Calculated properties

Within r²SCAN + transition-state theory with r²SCAN vibrations, interstitial Lu (Lu_i) in lutetium monosilicide (Cmcm, #63) (remark: this method missed its lab check on diffusion in compounds; its lowest form is Lu on Si's site plus Si interstitial) is found to have a log10 of the defect's own diffusion coefficient in cm²/s at 300 °C (along b) of -16.5.

stepped Rh(211) with one Rh atom at a depth of 4.5 Å replaced by Pd was studied in rev-vdW-DF2 (remark: this method missed its lab check on pure metals), where its substitution energy (Pd taken from solid Pd, Rh returned to solid Rh) equals 0.30 eV.

Within LAK on r²SCAN geometries, a Ga atom (bonded to 4 O; 2.27 Å from the defect) at interstitial H (charge -1; as a hydroxyl; nearest metals Ga at 2.3 Å, Zn at 2.4 Å, In at 3.0 Å, Ga at 3.1 Å and In at 3.1 Å) in amorphous In-Ga-Zn-O (In:Ga:Zn = 1:1:2) (remark: such values missed their lab check; a learned potential made the glass; it may ionize in a larger cell; metals trap two of the electrons, and in HSE06 such forms are almost never as stable as charge +1) is found to have a quadrupole coupling C_Q of ⁷¹Ga of 15.1 MHz.

Within PBEsol ΔSCF on r²SCAN geometries, Te on As's site next to a vacancy of As in zinc-blende GaAs (F-43m) (charge +2, atom: Ga with 2 As at 2.51 Å, 1 Ga at 2.83 Å and 1 Te at 2.94 Å, 1.9 Å from the defect) (remark: such values missed their lab check, which had only other elements; one k-point can split like atoms by about 0.3 eV; less sure, as charge may have moved towards the hole) is found to have a core-level Ga 2p binding-energy shift (relative to the perfect crystal) of 0.39 eV.

An H atom (neighbours Ga at 1.62 Å (which has 3 O), Zn at 1.96 Å (4 O); nearest O at 2.50 and 2.75 Å) at an O vacancy holding one H (charge 0; as H on metal; the missing O was bonded to 1 In, 1 Ga and 2 Zn; nearest metals Ga at 2.0 Å, In at 2.1 Å, Zn at 2.1 Å, Ga at 2.9 Å and Zn at 3.3 Å) in InGaZnO4 (amorphous, quench rate = 3 K/ps) was studied in LAK on r²SCAN geometries (remark: a learned potential made the glass; this form is never the stable one in HSE06), where its net s spin on the atom (in its PAW sphere) equals 0.009 electrons.

Within r2SCAN, Al-site Be next to Al-site Si (Be_Al–Si_Al) in zinc-blende aluminium arsenide (charge 0, Cs symmetry, local vibrational mode: the 3rd highest of 3) (remark: may lie within the host's longitudinal optical band) is found to have a share of the mode's kinetic energy (on the defect's Be) of 0.72, a share of the mode's kinetic energy (on the defect's Si) of 0.06 and an angle of the motion from a ⟨110⟩ direction (for the defect's Be) of 17 degrees.

Within RPBE, Pt/Ag(111) (single adatom, 3% biaxial tensile strain) (remark: not checked against measurements) is found to have a hopping diffusion barrier in the easiest direction of 0.049 eV.

Within HSE06, sulfur substituting for silicon with added hydrogen close to the interface between Si4O5N2 and Si(001) (located in Si, interface 1 at a distance of 2.9 Å) (remark: one site in one model) is found to have a net spin moment (charge state 0) of 1 μB and a largest Hirshfeld spin of one atom, on Si (charge state 0) of 0.30 μB.

In-site W (W_In) in ordered In0.5Al0.5P (P-4m2, #115) was studied in r2SCAN, where its Bader charge of the W atom (defect charge +2) equals 1.25 e and its Bader charge of the W atom (defect charge +1) equals 1.17 e.

gaseous TeO2Br (name: bromodioxotellurium) was studied in G0W0@ωB97X-D3(BJ)//ωB97X-D3(BJ) (remark: not checked against measurements), where its binding energy of occupied level 19 (counted from the highest, with levels of like energy grouped) equals 29.5 eV, its binding energy of occupied level 20 (counted from the highest, with levels of like energy grouped) equals 30.0 eV and its binding energy of occupied level 21 (counted from the highest, with levels of like energy grouped) equals 30.8 eV.

a freestanding HfO2 membrane with (011) faces and 8 cation layers, derived from the polar oIII polymorph (Pca2_1) (P ∥ c, 1 H2O(ads) per face and 1 H⁺ transferred (+ face → − face) per 37 Å² cell) was studied in r²SCAN+rVV10 (remark: not checked against measurements; the bare film is only metastable; sensitive to the arrangement of H), where its change in ionisation energy from the bare film (from the bulk band edge, mean of both faces) equals 0.97 eV.

Within HISS, interstitial H near the interface of HfO2 on Si(001) (0.1 Å into the amorphous HfO2 from interface 2, the lower (001) face of Si against HfO2, bonded to 1 O at charge +1, bonded to 1 H at charge -1) (remark: one site in one model; its rebonding leaves an atom further out short of a bond; the defect moves or rebonds away from this site; its depth differs with its charge; the same calculation in HSE06 missed its lab check) is found to have an effective correlation energy U (charge 0) of -0.91 eV.

the gas-phase protolysis PtF6 + (CH3)2NNH2 → Pt(CH3N(CH3)NH)F5 + HF was studied in PW6B95-D3(BJ)//ωB97X-D3(BJ) (remark: the same calculation in ωB97M-V missed its lab check on transition metals' reaction enthalpies; strong spin-orbit coupling is left out), where its reaction enthalpy at 298 K equals -434.7 kJ/mol.

One N2 molecule in La2Si2O7 in the amorphous state (lowest-energy site in one cell, centered 2.28 Å from the nearest atom of the pristine glass, shortest contact N–O 2.63 Å) was studied in rev-vdW-DF2 on r²SCAN+rVV10 geometries (remark: not checked against measurements; a learned potential made the glass; bonds of the glass change), where its solution energy (from the free gas, negative if bound) equals 0.32 eV.

Vacancy-assisted vanadium migration in titanium trialuminide (I4/mmm, #139) (begun from V on an Al site and an Al vacancy, lowest pair configuration with V relocated to an Ti site) was studied in optB86b-vdW on r²SCAN geometries, where its magnetic moment of V (in the lowest state) equals 0 μB.

O-site P (P_O) in rhombohedral barium metatitanate was studied in r²SCAN with HSE06 band edges (remark: this method missed its lab check on levels), where its zero phonon line (hole capture at charge -1) equals 2.59 eV, its relaxation energy (hole capture at charge -1) equals 0.75 eV, its mean phonon energy (hole capture at charge -1) equals 62 meV, its lower bound on the Huang Rhys factor (hole capture at charge -1) equals 12.2, its classical barrier to nonradiative capture (hole capture at charge -1) equals 1.11 eV and its emission width at 300 K (hole capture at charge -1) equals 0.56 eV.

Within r²SCAN-D4//ωB97X-D3(BJ), the product-side complex along the gas-phase abstraction path from Ta(CH3)3Cl2 + CF3 to Ta(CH2)(CH3)2Cl2 + CHF3 (doublet spin state) (remark: not checked against measurements) is found to have an enthalpy at 298 K relative to the separated reactants of -42.6 kJ/mol.

Within TASK, N_O near the a-Al2O3/a-InGaZn4O7 interface (depth in a-InGaZn4O7 = 6.4 Å, relative to interface 1) (remark: one site in one model; a metastable level in HSE06; the glass itself may hold the carrier; includes a wider rearrangement of the stack; the same calculation in HSE06 missed its lab check) is found to have a transition level above valence band of amorphous InGaZn4O7 (+3/+2) of 0.65 eV.

Within r²SCAN+rVV10, an unsupported 6-cation-layer HfO2 (-111) slab cleaved from the monoclinic P21/c phase (Hf-site Sc doping in the second metal layer, 2 Sc and 1 vacant O site per 44 Å² of film, uncapped) (remark: not checked against measurements; includes a move of the O vacancy to the surface; the k-mesh can miss a band edge) is found to have an ionisation energy (face near the dopants) of 6.12 eV, an electron affinity (face near the dopants) of 2.04 eV, an electron affinity (far face) of 2.76 eV and a calculated band gap (counting any surface states) of 4.08 eV.

O-site N next to O-site N (N_O–N_O) in bixbyite diindium trioxide (charge +2, spin 1, about C2 symmetry, nucleus: In with 5 O at 2.11 to 2.20 Å and 1 N at 2.47 Å, 2.47 Å from the atom with the most spin, mean of 2 alike) was studied in HSE06, where its quadrupole coupling eQVzz/h of ¹¹⁵In equals 244 MHz, its field-gradient asymmetry η equals 0.28, its net spin on the atom (in its Voronoi cell) equals 0.028 electrons, its net s spin on the atom (in its PAW sphere) equals 0.005 electrons, its net p spin on the atom (in its PAW sphere) equals 0.013 electrons and its net d spin on the atom (in its PAW sphere) equals 0.008 electrons.

A surface Ru atom (bonded to 2 H and 9 Ru; level with the adsorbate-free surface's top heavy atom) beside reacted SiH2(NHtBu)2 (turned into C8H23N2Si (with H from the slab, on Ru)) on Ru(0001), with a full layer of H in fcc hollows (coverage 0.63 per nm²) was studied in r²SCAN on r²SCAN+rVV10 geometries (remark: other products may be lower), where its Bader charge of Ru (ground state) equals 0.08 e and its Bader charge of Ru (with the core hole, counting its charge) equals -0.23 e.

Within HSE06 on r²SCAN geometries, a Zn atom (bonded to 3 O; to 4 O without the defect; 1.93 Å from the defect) at an O vacancy with one H 2.8 Å away (charge -1; as H on metal; the missing O was bonded to 2 In and 1 Zn; the metals nearest to the vacant site are In at 1.8 Å, Zn at 1.9 Å, In at 2.5 Å, Zn at 2.7 Å and In at 3.6 Å) in amorphous In-Zn mixed oxide with a molar In-to-Zn ratio of 5:1 (remark: such values missed their lab check; a learned potential made the glass; it may ionize in a larger cell; metals trap two of the electrons, and in HSE06 such forms are almost never as stable as charge +1) is found to have a quadrupole coupling C_Q of ⁶⁷Zn of 9.2 MHz.

Within PBE0-D3(BJ) on r²SCAN+rVV10 geometries, the reaction Si-O + HCl → Si-Cl + H-O of one molecule with one Si-O bond in MgSiO3 in the amorphous state (single site picked for low TS energy, d(Si–O) = 1.63 Å, attacked Si coordination 4 O, leaving O coordination 1 Si + 2 Mg, angles to the bond at that O = 113°, 127°) (remark: a learned potential made the glass; the molecule falls apart with no barrier; the attacked bond doesn't fully break) is found to have a calculated gap of the cell at Γ (in the product) of 6.27 eV.

Within BEEF-vdW on rev-vdW-DF2 geometries, an ordered monolayer of the alcohol C4H10O (R-OH → RO* + H*, R = butyl, H* on a surface anion) on bare β-Ga2O3(010) (molecular coverage 1.46 nm⁻², 1 per periodic cell) (remark: this kind of calculation missed its lab check; such changes were mostly too negative; includes a rearrangement of the surface) is found to have a change in work function on coating (the step in the vacuum level, with no band bending) of -0.12 eV.

the TS for the homogeneous vapor-phase exchange of ligands that converts GaF3 and SiH(CH3)3 into GaHF2 and SiF(CH3)3 (reaction path with spin multiplicity 1) was studied in ωB97X-D3(BJ), where its Si-F distance (forming bond) equals 1.99 Å and its Si-F Mayer bond order (forming bond) equals 0.42.

Within transition-state theory with Eckart tunneling on ωB97M-V//ωB97X-D3(BJ), the gas-phase formation of PtClF5 and BCl2F from PtF6 and BCl3 via ligand exchange (remark: not checked against measurements; in ωB97M-V at 300 °C it's limited by collisions, so only an upper bound; overstated, as the saddle lies below the reactants; strong spin-orbit coupling is left out) is found to have a log10 of the reaction probability per collision (100 °C, high-pressure limit) of 0.0, a log10 of the reaction probability per collision (200 °C, high-pressure limit) of 0.0, a log10 of the reaction probability per collision (300 °C, high-pressure limit) of 0.0 and a log10 of the reaction probability per collision (400 °C, high-pressure limit) of 0.0.

Within RPBE on r²SCAN geometries, an interstitial Cr atom (Cr_i) in vanadium aluminium carbide (P6_3/mmc, #194) (remark: not checked against measurements) is found to have a solution energy (against bulk Cr) of 3.84 eV.

interstitial H near the interface of amorphous SiO2 on β-Ga2O3(-201) (0.1 Å into the β-Ga2O3 from interface 2, bonded to 1 O at charge +1, bonded to 1 Ga at charge -1) was studied in r2SCAN (remark: one site in one model; the H stays a proton, with its electrons on the stack's own atoms; its depth differs with its charge; the same calculation in HSE06 missed its lab check), where its effective correlation energy U (charge 0) equals -2.56 eV.

Li_Ru substitutional defect in amorphous Ru37Ta37N26 (arithmetic mean over sites) was studied in r2SCAN (remark: not checked against measurements; a learned potential made the glass; only 2 sites gave a value), where its substitution energy (against bulk Li and bulk Ru) equals 0.54 eV.

An O atom (bonded to 2 Ga and 1 Zn; 3.23 Å from the defect) at an O vacancy (charge 0; the missing O was bonded to 1 Ga and 3 Zn; nearest metals Zn at 1.6 Å, Zn at 1.6 Å, Zn at 1.9 Å, Ga at 2.2 Å and Ga at 3.2 Å) in amorphous Ga-Zn mixed oxide with a molar Ga-to-Zn ratio of 1:1 was studied in LAK on r²SCAN geometries (remark: such values missed their lab check; a learned potential made the glass), where its quadrupole coupling C_Q of ¹⁷O equals 5.00 MHz.

Within LAK ΔSCF on r²SCAN geometries, an O atom (of a hydroxyl; neighbours Ga at 1.96 Å (which has 5 O), Ga at 2.09 Å (5 O), In at 2.19 Å (6 O); H at 0.989 Å; 0.99 Å from the defect) at interstitial H (charge +1; as a hydroxyl; nearest metals Ga at 2.6 Å, Ga at 2.6 Å, In at 2.7 Å, Zn at 2.8 Å and Ga at 2.8 Å) in amorphous In-Ga-Zn oxide (In:Ga:Zn = 2:3:1) (remark: a learned potential made the glass; includes a lasting rearrangement of the glass; without the cell's charged background, about 0.2 eV higher per unit of positive charge) is found to have a core-level O 1s binding-energy shift (relative to its element's mean in the defect-free film) of 1.34 eV.

dissociation of adsorbed SiH4 into SiH3* and H* on Si-terminated NbSi2(10-12) bearing 7.8 CH3O per nm² (surface cell area 1.53 nm²) was studied in harmonic transition-state theory on rev-vdW-DF2 (remark: this method missed its lab check on clean surfaces' barriers; the surface itself rearranges; an adsorbed state may be short-lived; it may split as it lands; the layer rearranges into a higher form than its reference, and a lower one may exist; no saddle was found on the path), where its log10 of the forward rate constant in s⁻¹ (200 °C) equals 4.0, its log10 of the forward rate constant in s⁻¹ (300 °C) equals 5.0 and its log10 of the forward rate constant in s⁻¹ (400 °C) equals 5.7.